Calculated properties

Formula & System & Functional & Remark & BE(Mo 3d5/2) relative to the Fermi edge with single-line experimental calibration [eV] & E$_B$(Mo 3d5/2) − E$_B$(substrate Mo 3d5/2) [eV] & Mo 3d5/2 CLS in the initial-state approximation, relative to the substrate peak [eV] & Mo 3d5/2 final-state shift vs. the substrate line [eV] \\
\hline
Mo(110)-(2×1)-O (θ = 1/2, 3-fold hollow sites) & surface Mo atom (bonded to 2 O and 10 Mo, and to N of the adsorbate; 1.1 Å below the adsorbate-free surface's top heavy atom) beside reacted imidazole (split into C3H3N2 (on Mo) and H (on Mo)), adsorbate coverage of 0.89 per nm² & r2SCAN ΔSCF on r2SCAN+rVV10 geometries & its lab check passed, but had no case like this; other products may be lower & 228.38 & 0.49 & 0.56 & -0.07 \\